{"compound": "low-density amorphous InGaZnO4 (5.53 g/cm³)", "system": "Ga atom (bonded to 4 O; 3.50 Å from the defect) at an O vacancy holding one H (charge +1; as H on metal; the missing O was bonded to 1 In, 1 Ga and 2 Zn; nearest metals Ga at 1.9 Å, Zn at 2.0 Å, In at 2.3 Å, Zn at 2.6 Å and Ga at 3.5 Å)", "method": "LAK on r2SCAN geometries", "remark": "such values missed their lab check; a learned potential made the glass", "C_Q (e²qQ/h) of ⁷¹Ga [MHz]": 12.4}
{"compound": "a-InGaO (In:Ga = 1:2)", "system": "Ga atom (bonded to 4 O; to 5 O without the defect; 3.25 Å from the defect) at an O vacancy holding one H (charge +1; as H on metal; the missing O was bonded to 2 In and 2 Ga; nearest metals Ga at 1.8 Å, Ga at 2.2 Å, In at 2.3 Å, In at 2.7 Å and Ga at 3.5 Å)", "method": "HSE06 on r2SCAN geometries", "remark": "such values missed their lab check; a learned potential made the glass; includes a lasting rearrangement of the glass; the sign means little, as η is near 1", "C_Q (e²qQ/h) of ⁷¹Ga [MHz]": 14.8}
{"compound": "a-In–Ga–Zn–O with cation ratio In:Ga:Zn = 4:2:3", "system": "Ga atom (bonded to 4 O at 1.82 to 1.92 Å), undefected host, quenched structure no. 4", "method": "r2SCAN meta-GGA", "remark": "such values missed their lab check; a learned potential made the glass", "C_Q (e²qQ/h) of ⁷¹Ga [MHz]": -20.5, "quadrupole asymmetry parameter η": 0.24}
{"compound": "amorphous form of Ga2O3", "system": "Ga atom (bonded to 6 O at 1.89 to 2.23 Å), undefected host, quenched structure no. 2", "method": "LAK on r2SCAN geometries", "remark": "such values missed their lab check; a learned potential made the glass", "C_Q (e²qQ/h) of ⁷¹Ga [MHz]": 17.5}
{"compound": "a-In–Ga–Zn–O with cation ratio In:Ga:Zn = 1:1:2", "system": "Ga atom (bonded to 4 O at 1.83 to 1.88 Å), undefected host, quenched structure no. 3", "method": "LAK on r2SCAN geometries", "remark": "such values missed their lab check; a learned potential made the glass", "C_Q (e²qQ/h) of ⁷¹Ga [MHz]": 9.9}
{"compound": "a-GaZnO (Ga:Zn = 5:1)", "system": "Ga atom (bonded to 4 O at 1.84 to 1.93 Å), undefected host, quenched structure no. 1", "method": "r2SCAN with semicore states", "remark": "such values missed their lab check; a learned potential made the glass", "C_Q (e²qQ/h) of ⁷¹Ga [MHz]": 15.1}
{"compound": "amorphous In-Ga-Zn oxide (In:Ga:Zn = 3:1:1)", "system": "Ga atom (bonded to 4 O; 3.33 Å from the defect) at an O vacancy holding one H (charge -1; as H on metal; the missing O was bonded to 2 In and 2 Zn; nearest metals Zn at 2.0 Å, In at 2.3 Å, In at 2.4 Å, Ga at 2.5 Å and Zn at 2.6 Å)", "method": "r2SCAN meta-GGA", "remark": "such values missed their lab check; a learned potential made the glass; it may ionize in a larger cell; metals trap two of the electrons, and in HSE06 such forms are almost never as stable as charge +1", "C_Q (e²qQ/h) of ⁷¹Ga [MHz]": -16.3, "quadrupole asymmetry parameter η": 0.69}
{"compound": "amorphous In-Ga-Zn oxide (In:Ga:Zn = 1:1:4)", "system": "Ga atom (neighbours O at 1.81, 1.87 and 1.89 Å; H at 1.53 Å; nearest metal Ga at 3.04 Å; 1.53 Å from the defect) at interstitial H (charge -1; as H on metal; nearest metals Ga at 1.5 Å, In at 2.3 Å, Zn at 2.5 Å, Zn at 2.5 Å and Zn at 3.1 Å)", "method": "LAK on r2SCAN geometries", "remark": "such values missed their lab check; a learned potential made the glass; usually not the lowest form at this charge; includes a lasting rearrangement of the glass", "C_Q (e²qQ/h) of ⁷¹Ga [MHz]": -20.5, "quadrupole asymmetry parameter η": 0.23}
{"compound": "a-InGaO (In:Ga = 2:1)", "system": "Ga atom (bonded to 4 O at 1.80 to 1.89 Å) (the higher in coupling of 2 such), undefected host, quenched structure no. 1", "method": "HSE06 on r2SCAN geometries", "remark": "such values missed their lab check; a learned potential made the glass", "C_Q (e²qQ/h) of ⁷¹Ga [MHz]": 19.8}
{"compound": "a-In–Ga–Zn–O with cation ratio In:Ga:Zn = 1:4:1", "system": "Ga atom (bonded to 4 O at 1.81 to 1.94 Å), undefected host, quenched structure no. 2", "method": "LAK on r2SCAN geometries", "remark": "such values missed their lab check; a learned potential made the glass", "C_Q (e²qQ/h) of ⁷¹Ga [MHz]": -27.7}
{"compound": "a-InGaO (In:Ga = 3:1)", "system": "Ga atom (bonded to 4 O; 3.76 Å from the defect) at an O vacancy (charge 0; the missing O was bonded to 3 In; nearest metals In at 1.8 Å, In at 2.2 Å, In at 2.3 Å, In at 2.8 Å and Ga at 3.8 Å)", "method": "HSE06 on r2SCAN geometries", "remark": "such values missed their lab check; a learned potential made the glass", "C_Q (e²qQ/h) of ⁷¹Ga [MHz]": 20.8}
{"compound": "amorphous In-Ga-Zn oxide (In:Ga:Zn = 5:1:3)", "system": "Ga atom (bonded to 4 O; 3.24 Å from the defect) at an O vacancy holding one H (charge -1; as H on metal; the missing O was bonded to 1 Ga and 2 Zn; nearest metals Zn at 2.0 Å, Zn at 2.0 Å, Ga at 2.1 Å, In at 2.6 Å and Ga at 3.3 Å)", "method": "HSE06 on r2SCAN geometries", "remark": "such values missed their lab check; a learned potential made the glass; metals trap two of the electrons, and in HSE06 such forms are almost never as stable as charge +1", "C_Q (e²qQ/h) of ⁷¹Ga [MHz]": -10.0}
{"compound": "a-In–Ga–Zn–O with cation ratio In:Ga:Zn = 2:2:1", "system": "Ga atom (bonded to 4 O at 1.80 to 1.89 Å) (the lower in coupling of 2 such), undefected host, quenched structure no. 2", "method": "HSE06 on r2SCAN geometries", "remark": "such values missed their lab check; a learned potential made the glass", "C_Q (e²qQ/h) of ⁷¹Ga [MHz]": -25.6}
{"compound": "amorphous In-Ga-Zn oxide (In:Ga:Zn = 2:1:1)", "system": "Ga atom (bonded to 4 O; 3.45 Å from the defect) at an O vacancy (charge 0; the missing O was bonded to 2 In and 2 Zn; nearest metals In at 1.3 Å, In at 1.8 Å, Zn at 2.3 Å, Zn at 2.7 Å and Ga at 3.5 Å)", "method": "HSE06 on r2SCAN geometries", "remark": "such values missed their lab check; a learned potential made the glass; includes a lasting rearrangement of the glass", "C_Q (e²qQ/h) of ⁷¹Ga [MHz]": -31.0}
{"compound": "a-In–Ga–Zn–O with cation ratio In:Ga:Zn = 1:3:2", "system": "Ga atom (bonded to 5 O; to 6 O without the defect; 2.22 Å from the defect) at an O vacancy holding one H (charge -1; as H on metal; the missing O was bonded to 2 Ga and 1 Zn; nearest metals Zn at 1.2 Å, Ga at 1.8 Å, Ga at 2.2 Å, Zn at 3.1 Å and Zn at 3.6 Å)", "method": "r2SCAN meta-GGA", "remark": "such values missed their lab check; a learned potential made the glass; metals trap two of the electrons, and in HSE06 such forms are almost never as stable as charge +1; includes a lasting rearrangement of the glass", "C_Q (e²qQ/h) of ⁷¹Ga [MHz]": -10.9, "quadrupole asymmetry parameter η": 0.67}
{"compound": "a-In–Ga–Zn–O with cation ratio In:Ga:Zn = 1:2:1", "system": "Ga atom (bonded to 4 O; 2.65 Å from the defect) at interstitial H (charge +1; as a hydroxyl; nearest metals Ga at 2.4 Å, Ga at 2.4 Å, Zn at 2.4 Å, Ga at 2.7 Å and Zn at 2.8 Å)", "method": "r2SCAN meta-GGA", "remark": "such values missed their lab check; a learned potential made the glass", "C_Q (e²qQ/h) of ⁷¹Ga [MHz]": 16.3, "quadrupole asymmetry parameter η": 0.74}
{"compound": "a-InGaO (In:Ga = 1:1)", "system": "Ga atom (bonded to 5 O and 1 H; to 5 O without the defect; 1.97 Å from the defect) at interstitial H (charge -1; as H on metal; nearest metals Ga at 1.6 Å, Ga at 2.0 Å, Ga at 2.8 Å, In at 3.2 Å and In at 3.2 Å)", "method": "r2SCAN meta-GGA", "remark": "such values missed their lab check; a learned potential made the glass; usually not the lowest form at this charge", "C_Q (e²qQ/h) of ⁷¹Ga [MHz]": 15.3, "quadrupole asymmetry parameter η": 0.25}
{"compound": "a-In–Ga–Zn–O with cation ratio In:Ga:Zn = 1:3:6", "system": "Ga atom (bonded to 5 O; 3.72 Å from the defect) at interstitial H (charge -1; as H on metal; nearest metals Ga at 1.6 Å, Ga at 2.3 Å, Zn at 2.6 Å, Zn at 3.1 Å and Zn at 3.3 Å)", "method": "r2SCAN meta-GGA", "remark": "such values missed their lab check; a learned potential made the glass; usually not the lowest form at this charge", "C_Q (e²qQ/h) of ⁷¹Ga [MHz]": 14.8, "quadrupole asymmetry parameter η": 0.34}
{"compound": "a-In–Ga–Zn–O with cation ratio In:Ga:Zn = 3:1:2", "system": "Ga atom (bonded to 4 O at 1.81 to 1.88 Å) (the higher in coupling of 2 such), undefected host, quenched structure no. 4", "method": "LAK on r2SCAN geometries", "remark": "such values missed their lab check; a learned potential made the glass", "C_Q (e²qQ/h) of ⁷¹Ga [MHz]": 18.5}
{"compound": "a-GaZnO (Ga:Zn = 1:1)", "system": "Ga atom (bonded to 5 O; to 4 O without the defect; 3.71 Å from the defect) at an O vacancy (charge +2; the missing O was bonded to 1 Ga and 3 Zn; nearest metals Ga at 2.1 Å, Zn at 2.2 Å, Zn at 2.2 Å, Zn at 2.2 Å and Ga at 3.0 Å)", "method": "r2SCAN meta-GGA", "remark": "such values missed their lab check; a learned potential made the glass; includes a lasting rearrangement of the glass", "C_Q (e²qQ/h) of ⁷¹Ga [MHz]": -26.4, "quadrupole asymmetry parameter η": 0.55}